First-principles data

formula & system & theory & remark & minimum segregation energy over all sites, relative to the most stable bulk Al site (negative if bound) [eV] \\
\hline
Si solute at the fcc Al Σ5 (001) twist boundary & 1.25 solute atoms per nm² & RPBE & the same calculation in r2SCAN missed its lab check & -0.20 \\